Calculated properties

## beta-Ga2O3, Ge-vacancy pair (Ge_Ga–V_Ga), charge -1, spin 1/2, on the Ga site with 4 O at a mean 1.84 Å and the Ga site with 4 O at a mean 1.84 Å, about Cs symmetry, nucleus: O with 3 Ga at 2.01 to 2.07 Å, with the most spin
r2SCAN on HSE06 geometries results
remark: this charge is never the stable one; in a test radical the isotropic part was over 25% off the all-electron value
isotropic ¹⁷O hyperfine coupling a: -96.1 MHz
axial ¹⁷O hyperfine coupling b (A∥ = a + 2b): -118 MHz

## α-quartz SiO2 (P3221), C on O's site next to C on Si's site, charge +1, spin 1/2, about C1 symmetry, nucleus: O with 1 C at 1.33 Å and 1 Si at 1.67 Å, 1.33 Å from the atom with the most spin
DD-PBE0 on HSE06 geometries results
isotropic ¹⁷O hyperfine coupling a: -24.5 MHz
axial ¹⁷O hyperfine coupling b (A∥ = a + 2b): -29.8 MHz
quadrupole coupling eQVzz/h of ¹⁷O: -9.80 MHz
net spin on the atom (in its Voronoi cell): 0.153 electrons